Simulation summary

Crystal; System; Functional; Remark; Result
In₂O₃(111) (bixbyite, hydroxylated, bridging OH: 3.4 nm⁻²); "C atom (in C9H17N2Zr; bonded to 3 H and N; 0.9 Å above the adsorbate-free surface's top heavy atom) of the adsorbed product of the step O-H* + ZrCp(NMe2)3 → O-Zr(C5H5)(NMe2)2* + HNMe2, θ = 0.56 nm⁻²"; r2SCAN+rVV10; the product may have lower forms; "C-H bond distance 1.10 angstrom; C-N bond distance 1.47 angstrom"
amorphous Ta2O5 with 4.7 OH per nm²; "C atom (in C12H29N3Ta; bonded to 3 H and C; one of 7 alike) of the adsorbed product of the step O-H* + Ta(NtBu)(NEt2)3 → O-Ta(NtBu)(NEt2)2* + HNEt2, coverage 0.79 per nm²"; r2SCAN+rVV10; "one small patch, and a learned potential made the glass; the surface is metastable, as it has a lower form; the product may have lower forms"; "C-H bond distance 1.09 angstrom; bonded C–C distance 1.53 angstrom; vertical position with respect to the top non-H surface atom prior to adsorption -0.7 angstrom"
hydroxylated (1̄11) surface of monoclinic HfO₂ with 2.3 terminal and 2.3 bridging OH groups per nm²; "C atom (in C12H30N4W; bonded to 3 H and C; 2.4 Å above the adsorbate-free surface's top heavy atom; one of 3 alike) of reacted W(NtBu)2(NMe2)2 (turned into C12H31N4OW (with OH from the slab, on Hf and O)), θ = 0.57 nm⁻²"; r2SCAN+rVV10; other products may be lower; "C-H bond distance 1.09 angstrom; bonded C–C distance 1.54 angstrom"
fluorinated wurtzite ZnO(10-10), with 11.9 F per nm²; "C atom (in C2H6Ga; bonded to 3 H and Ga; one of 2 alike) of reacted GaMe3 (split into C2H6Ga (on F and O) and CH3 (on Zn)), coverage 0.75 per nm²"; r2SCAN+rVV10; "the surface is metastable, as it has a lower form; other products may be lower"; "C-H bond distance 1.09 angstrom; C-Ga bond distance 1.94 angstrom; vertical position with respect to the top non-H surface atom prior to adsorption 1.2 angstrom"
0.25 ML O(hcp)/Ru(0001)-(2×2); "C atom (bonded to 2 H and 2 C; one of 2 alike) of intact adsorbed BuPO3H2, θ = 0.57 nm⁻²"; r2SCAN+rVV10; -; "C-H bond distance 1.10 angstrom; smallest bond length d(C–C) 1.52 angstrom; upper end of the C–C bond-length range 1.53 angstrom; vertical position with respect to the top non-H surface atom prior to adsorption 2.8 angstrom"
clean GaN(101̄0) surface; "C atom (in C8H13Pt; bonded to H and 2 C; one of 2 alike) of reacted Pt(MeCp)Me3 (split into C8H13Pt (on Ga and N) and CH3 (on Ga)), θ = 1.01 nm⁻²"; r2SCAN+rVV10; other products may be lower; "C-H bond distance 1.08 angstrom; smallest bond length d(C–C) 1.34 angstrom; upper end of the C–C bond-length range 1.52 angstrom; vertical position with respect to the top non-H surface atom prior to adsorption 1.9 angstrom"
beta-Si₃N₄ (0001) (clean surface); "C atom (bonded to 3 H and C; 2.3 Å above the adsorbate-free surface's top heavy atom) of intact adsorbed SiH2(NHtBu)2, θ = 0.67 nm⁻²"; r2SCAN+rVV10; "the surface is metastable, as it has a lower form; partly dissociated, with a bond stretched by over 18%; at best metastable, as a reacted form is lower"; "C-H bond distance 1.09 angstrom; bonded C–C distance 1.53 angstrom"
Si(100)-(2×1), with one Br on each dimer atom; "C atom (in CH3; bonded to 3 H, and to Si of the surface) of reacted InMe3 (split into C2H6BrIn (with Br from the slab, with no bond to the surface) and CH3 (on Si)), coverage 0.85 per nm²"; r2SCAN+rVV10; other products may be lower; "C-H bond distance 1.09 angstrom; d(C–Si_surf) 1.87 angstrom; vertical position with respect to the top non-H surface atom prior to adsorption -0.2 angstrom"
pristine Cu(111); "C atom (in CH3Cd; bonded to 3 H and Cd) of reacted CdMe2 (split into CH3Cd (on Cu) and CH3 (on Cu)), θ = 1.14 nm⁻²"; r2SCAN+rVV10; other products may be lower; "C-H bond distance 1.09 angstrom; C-Cd bond distance 2.14 angstrom; vertical position with respect to the top non-H surface atom prior to adsorption 4.3 angstrom"
bare β-Ga2O3(010); "C atom (in C4H10Al; bonded to 3 H and C; 2.2 Å above the adsorbate-free surface's top heavy atom) of reacted AlEt3 (split into C4H10Al (on Ga and O) and C2H5 (on Ga)), coverage 0.73 per nm²"; r2SCAN+rVV10; "the surface is metastable, as it has a lower form; other products may be lower"; "C-H bond distance 1.09 angstrom; bonded C–C distance 1.54 angstrom"
a-Al₂O₃ with OH coverage of 7.2 nm⁻²; "C atom (in C16H41HfN4; bonded to 3 H and C; one of 8 alike) of reacted Hf(NEt2)4 (turned into C16H41HfN4 (with H from the slab, on O)), θ = 0.45 nm⁻²"; r2SCAN+rVV10; "one small patch, and a learned potential made the glass; the surface is metastable, as it has a lower form; other products may be lower"; "C-H bond distance 1.09 angstrom; bonded C–C distance 1.53 angstrom; vertical position with respect to the top non-H surface atom prior to adsorption 5.3 angstrom"
pristine Al(111); "C atom (in C12H10Co2O6; bonded to H, C and 2 Co) of reacted dicobalt hexacarbonyl tert-butylacetylene (rearranged), θ = 0.91 nm⁻²"; r2SCAN+rVV10; other products may be lower; "C-H bond distance 1.08 angstrom; bonded C–C distance 1.32 angstrom; C-Co bond distance 1.98 angstrom; vertical position with respect to the top non-H surface atom prior to adsorption 5.3 angstrom"
hydroxylated hexagonal La₂O₃(0001) with a surface OH concentration of 10.0 × 10¹⁴ cm⁻²; "C atom (in C6H6N; bonded to H and 2 C; one of 5 alike) of the adsorbed product of the step OH* + aniline → NHPh* + H2O, θ = 0.83 nm⁻²"; r2SCAN+rVV10; "one of several forms of this termination; the surface is metastable, as it has a lower form; the product may have lower forms"; "C-H bond distance 1.08 angstrom; smallest bond length d(C–C) 1.39 angstrom; upper end of the C–C bond-length range 1.42 angstrom; vertical position with respect to the top non-H surface atom prior to adsorption 1.7 angstrom"
dimerized Ge(100) (2×1) fully covered by SH/H pairs, one per dimer, with the SH groups in line along one side of the row; "C atom (in C2H6In; bonded to 3 H and In; one of 2 alike) of the adsorbed product of the step S-H* + InMe3 → S-InMe2* + CH4, θ = 0.78 nm⁻²"; r2SCAN+rVV10; the product may have lower forms; "C-H bond distance 1.09 angstrom; C-In bond distance 2.16 angstrom; vertical position with respect to the top non-H surface atom prior to adsorption 2.9 angstrom"
OH-terminated anatase TiO₂(001) (4.7 terminal OH nm⁻²); "C atom (in C11H18OTi; bonded to 3 H and C; one of 5 alike) of the adsorbed product of the step O-H* + O-Ti(C5Me5)(OMe)2* → (O)2Ti(C5Me5)(OMe)* + MeOH (earlier: Ti(C5Me5)(OMe)3 binds at O-H and loses OMe as MeOH), θ = 0.78 nm⁻²"; r2SCAN+rVV10; "the real surface's full reconstruction is left out; the product may have lower forms"; "C-H bond distance 1.09 angstrom; bonded C–C distance 1.49 angstrom; vertical position with respect to the top non-H surface atom prior to adsorption 2.7 angstrom"
bare Mo(110); "C atom (bonded to 3 H and N; one of 3 alike) of intact adsorbed AlH3(NMe3), coverage 0.89 per nm²"; r2SCAN+rVV10; at best metastable, as a reacted form is lower; "C-H bond distance 1.09 angstrom; C-N bond distance 1.48 angstrom; vertical position with respect to the top non-H surface atom prior to adsorption 4.5 angstrom"
α-cristobalite SiO2(101) with 4.9 single silanols per nm²; "C atom (in a molecule with no bond to the surface; bonded to H, 2 C and Ru; one of 5 alike) of intact adsorbed RuCpEt(CO)2, coverage 0.61 per nm²"; r2SCAN+rVV10; -; "C-H bond distance 1.08 angstrom; smallest bond length d(C–C) 1.42 angstrom; upper end of the C–C bond-length range 1.43 angstrom; C-Ru bond distance 2.27 angstrom; vertical position with respect to the top non-H surface atom prior to adsorption 3.0 angstrom"
AlN(0001) with a 3:4 ratio of adsorbed F to top-layer Al; "C atom (bonded to 3 H and Al, and to Al of the surface; one of 2 alike) of intact adsorbed AlMe3, θ = 1.00 nm⁻²"; r2SCAN+rVV10; "the slab has an unscreened polarization field; a bond of the surface opens"; "C-H bond distance 1.10 angstrom; C-Al bond distance 2.03 angstrom; d(C–Al_surf) 2.08 angstrom; vertical position with respect to the top non-H surface atom prior to adsorption 0.4 angstrom"
SnO₂(110) (rutile), hydroxylated, with 4.7 terminal OH/nm² and 4.7 bridging OH/nm²; "C atom (in C2H8NOSn; bonded to 3 H and N; one of 2 alike) of the adsorbed product of the step (O)2Sn(NMe2)2* + H2O → (O)2Sn(NMe2)(OH)* + HNMe2 (earlier: Sn(NMe2)4 binds at O-H and loses NMe2 as HNMe2, then the grafted group loses NMe2 as HNMe2 to another O-H), θ = 0.78 nm⁻²"; r2SCAN+rVV10; "one NMe2 had taken a further hydrogen beforehand, which the equation doesn't show; the product may have lower forms"; "C-H bond distance 1.09 angstrom; C-N bond distance 1.48 angstrom; vertical position with respect to the top non-H surface atom prior to adsorption 2.0 angstrom"
pristine Pt(111); "C atom (in C2H5; bonded to 2 H and C, and to Pt of the surface; one of 2 alike) of reacted AlEt3 (split into C2H5Al (on Pt) and 2 × C2H5 (on Pt)), θ = 0.94 nm⁻²"; r2SCAN+rVV10; other products may be lower; "C-H bond distance 1.09 angstrom; bonded C–C distance 1.51 angstrom; d(C–Pt_surf) 2.07 angstrom; vertical position with respect to the top non-H surface atom prior to adsorption 2.3 angstrom"
bare Ti(0001); "C atom (in C5H7O; bonded to H and 2 C, and to Ti of the surface) of reacted acetylacetone (enol) (split into C5H7O (on Ti), O (on Ti) and H (on Ti)), coverage 0.84 per nm²"; r2SCAN+rVV10; other products may be lower; "C-H bond distance 1.09 angstrom; smallest bond length d(C–C) 1.40 angstrom; upper end of the C–C bond-length range 1.45 angstrom; d(C–Ti_surf) 2.29 angstrom; vertical position with respect to the top non-H surface atom prior to adsorption 2.3 angstrom"
hydroxylated monoclinic ZrO₂(001) surface (7.5 bridging OH/nm²); "C atom (in C6H18N3Zr; bonded to 3 H and N; one of 6 alike) of the adsorbed product of the step O-H* + Zr(NMe2)4 → O-Zr(NMe2)3* + HNMe2, θ = 0.93 nm⁻²"; r2SCAN+rVV10; the product may have lower forms; "C-H bond distance 1.10 angstrom; C-N bond distance 1.44 angstrom; vertical position with respect to the top non-H surface atom prior to adsorption 2.5 angstrom"
clean InP(110) surface; "C atom (in C2H6In; bonded to 3 H and In; C-In 2.17 Å) of the adsorbed product of the step InMe3 → InMe2* + Me*, θ = 0.68 nm⁻²"; r2SCAN+rVV10; the product may have lower forms; "C-H bond distance 1.09 angstrom; vertical position with respect to the top non-H surface atom prior to adsorption 1.6 angstrom"
a-InGaZnO₄ with OH coverage of 6.9 nm⁻²; "C atom (in C6H17HfN2O; bonded to 3 H and C; one of 2 alike) of the adsorbed product of the step O-Hf(NEtMe)3* + H2O → O-Hf(NEtMe)2(OH)* + HNEtMe (earlier: Hf(NEtMe)4 binds at O-H and loses NEtMe as HNEtMe), θ = 0.86 nm⁻²"; r2SCAN+rVV10; "one small patch, and a learned potential made the glass; the surface is metastable, as it has a lower form; the product may have lower forms"; "C-H bond distance 1.09 angstrom; bonded C–C distance 1.53 angstrom; vertical position with respect to the top non-H surface atom prior to adsorption 2.1 angstrom"
distorted form of the adsorbate-free c-TaN(100) surface; "C atom (bonded to 2 H and C, and to Ta of the surface; one of 2 alike) of intact adsorbed C2H4, θ = 0.65 nm⁻²"; r2SCAN+rVV10; "the thin slab distorts; the surface is metastable, as it has a lower form"; "C-H bond distance 1.10 angstrom; bonded C–C distance 1.55 angstrom; d(C–Ta_surf) 2.21 angstrom; vertical position with respect to the top non-H surface atom prior to adsorption 1.6 angstrom"
clean In₀.₅Ga₀.₅As(110) surface; "C atom (bonded to 3 H and Si; one of 3 alike) of intact adsorbed SiMe3(NMe2), θ = 0.69 nm⁻²"; r2SCAN+rVV10; the alloy is an ordered stand-in; "C-H bond distance 1.09 angstrom; C-Si bond distance 1.86 angstrom; vertical position with respect to the top non-H surface atom prior to adsorption 3.3 angstrom"
bare diamond(100), with symmetric dimers (2×1); "C atom (in CH3; bonded to 3 H, and to C of the surface) of reacted SiMe3Cl (split into C2H6ClSi (on C) and CH3 (on C)), θ = 0.99 nm⁻²"; r2SCAN+rVV10; other products may be lower; "C-H bond distance 1.09 angstrom; C–C_surf bond length 1.51 angstrom; vertical position with respect to the top non-H surface atom prior to adsorption 1.5 angstrom"
non-passivated (112̄0) surface of 4H-SiC; "C atom (in C4H12NSi; bonded to 3 H and Si; one of 2 alike) of reacted SiMe3(NMe2) (split into C4H12NSi (on C and Si) and CH3 (on Si)), θ = 0.93 nm⁻²"; r2SCAN+rVV10; other products may be lower; "C-H bond distance 1.09 angstrom; C-Si bond distance 1.87 angstrom; vertical position with respect to the top non-H surface atom prior to adsorption 3.1 angstrom"
clean GaAs(110) surface; "C atom (bonded to 3 H and Al; C-Al 1.95 Å) of intact adsorbed AlMe2Cl, θ = 0.74 nm⁻²"; r2SCAN+rVV10; -; "C-H bond distance 1.09 angstrom; vertical position with respect to the top non-H surface atom prior to adsorption 3.4 angstrom"